At the DFT (PBEsol) level, monoclinic NaRuBi2O6 (P2_1/c) (remark: not the ground state) shows a net magnetization of 0.27 Bohr magnetons per atom.